Mo3Ga2B2 [Immm]
functional: rev-vdW-DF2
remark: doubtful: it includes the strain energy of another functional's geometry
energy of mixing from Mo3B4 and Mo3Ga4 in the Immm structure: 299.5 meV/atom